Calculated properties

Formula & Method & Segregation energy per defect [eV] \\
\hline
Mo Σ13(134) GB + O_i (site 1) & r2SCAN (VASP, on a learned potential's structure, coarse mesh) & -2.47 \\